Q: What does PBEsol give for Ta3Mo5 [Imm2] (+2% biaxial strain in the (100) plane)?
A: The cell volume per atom is 16.5 Å^3/atom.

Q: What does r2SCAN+D3(BJ) give for Cu₂O₅Ru [#107] (-2.4% equibiaxial strain in (001))?
A: The cell volume per atom is 15.7 Å^3/atom.

Task: estimate the r2SCAN+SOC result for Li₂NaS₆Y₃ [#12].
Answer: calculated minimum direct band gap 2.944 eV

Task: estimate the HSE06 result for As₂Ni₂Yb [#139] (-1% equibiaxial strain in (100)).
Answer: cell volume per atom 15.8 Å^3/atom

Task: estimate the r2SCAN result for Ag₂IrMn₃ [#6] (-2% equibiaxial strain in (001)).
Answer: near-Fermi-level density of states (DOS, window half-width ≈ 0.2 eV) 0.521 states/eV per atom, degree of spin polarisation around E_F -24.39 %, maximum local spin moment 4.218 Bohr magnetons, strain energy 5.221 meV atom⁻¹ and half-trace of the in-plane stress tensor (compression negative) -2.314 GPa

Task: estimate the SevenNet-0 (machine-learned potential) result for Sc4Ag2CuAl [R-3m].
Answer: compression modulus 78 GPa

Task: estimate the r2SCAN result for Au₂Cu [#63] ((001) plane strained biaxially by +2%, remaining dimensions unchanged).
Answer: near-Fermi-level density of states (DOS, window half-width ≈ 0.2 eV) 0.272 states/eV per atom, strain energy 11.10 meV atom⁻¹ and half-trace of the in-plane stress tensor (compression negative) 5.563 GPa

Task: estimate the EAM (force field) result for Co₂NiZr₂ [#71] (-1.6% equibiaxial strain in (001)).
Answer: strain energy 5.426 meV atom⁻¹ and half-trace of the in-plane stress tensor (compression negative) -3.724 GPa

Q: What does PBEsol give for FeMg₂O₄ [#65] (120-degree spiral spin configuration)?
A: The near-Fermi-level density of states (DOS, window half-width ≈ 0.4 eV) is 0.469 states/eV per atom and the maximum local spin moment is 1.749 Bohr magnetons.

Q: What does r2SCAN give for As₂Bi₃SbY₆ [#12] (-4.5% uniaxial strain parallel to [100])?
A: The cell volume per atom is 28.0 Å^3/atom.

Q: What does r2SCAN give for La₂O₁₂Pb₂W₂Zn [#148]?
A: The calculated energy gap is 3.11 eV.

Task: estimate the rSCAN result for Xe [#229] (remark: doubtful).
Answer: harmonic average of the effective mass of holes over crystal directions 2.069 m_0

Q: What does PET-MAD-S 1.6 (machine-learned potential) give for Au₂CuSb [#123]?
A: The ΔE_f is 0.11 eV per atom.

Q: What does OFR2 give for IrRu₂Ti₃ [#139] (I4/mmm ordered phase, 67% dissimilar pairs)?
A: The near-Fermi-level density of states (DOS, window half-width ≈ 0.4 eV) is 0.940 states/eV per atom.

Q: What does PBEsol0 give for Cl₃CsNa₂ [#164]?
A: The calculated minimum direct band gap is 6.593 eV.

Task: estimate the r2SCAN result for InLa₂MgNi [#123].
Answer: near-Fermi-level density of states (DOS, window half-width ≈ 0.2 eV) 0.777 states/eV per atom

Q: What does r2SCAN give for HfPdSc₂ [#123]?
A: The ΔE_f is -0.41 eV per atom.

Q: What does PBEsol give for Fe5Al4Ge [P4/mmm]?
A: The cell volume per atom is 11.5 Å^3/atom.

Task: estimate the PBEsol result for Ca4MgTe4S [Immm].
Answer: harmonic average of the effective mass of holes over crystal directions 0.573 m_0

Q: What does r2SCAN give for GeMg₂SiSr₂ [#46]?
A: The calculated density is 3.455 g/cc, the mean nearest-neighbour distance is 2.977 Å, the cell length a is 9.089 Å, the length of lattice vector b is 9.089 Å and the unit-cell parameter c is 15.11 Å.

Q: What does r2SCAN+SOC give for WMo15 [Pm-3m]?
A: The cell volume per atom is 15.7 Å^3/atom.

Task: estimate the PET-OMat-S (machine-learned potential) result for Ba5Sn [P4/mmm].
Answer: cell volume per atom 55.9 Å^3/atom

Task: estimate the PBEsol+DMFT result for AlFeOsTi [#216].
Answer: largest screened d-shell local moment in the paramagnetic phase 0.628 Bohr magnetons, maximum instantaneous local moment of a d shell 1.825 Bohr magnetons and quasiparticle mass renormalisation 1.489

Task: estimate the PET-OMat-S (machine-learned potential) result for Na₂SnTe₄Zn [#82].
Answer: min. optical phonon freq. at Γ (imag. as negative) 34.80 cm⁻¹